{"compound": "InGaZnO₄ (amorphous, quench rate = 270 K/ps)", "system": "In atom (neighbours O at 2.16, 2.23, 2.25, 2.32 and 2.34 Å; nearest metal Ga at 2.97 Å; 2.08 Å from the defect) with the most spin in its sphere at an O vacancy (charge +1; the missing O was bonded to 3 In and 1 Ga; nearest metals In at 2.1 Å, In at 2.3 Å, Ga at 2.7 Å, In at 2.8 Å and In at 3.6 Å)", "method": "r²SCAN", "remark": "not checked against measurements; a learned potential made the glass; it may ionize in a larger cell; this method's Ga and In couplings were 30 to 70% too small in two measured radicals; the isotropic part lacks core polarization; this form is never the stable one in HSE06", "¹¹⁵In Fermi contact hyperfine coupling [MHz]": 5102, "principal value of A(¹¹⁵In) with the smallest magnitude [MHz]": 5028, "intermediate-magnitude principal value of the ¹¹⁵In hyperfine tensor [MHz]": 5030, "¹¹⁵In hyperfine interaction along the principal axis of strongest coupling [MHz]": 5247}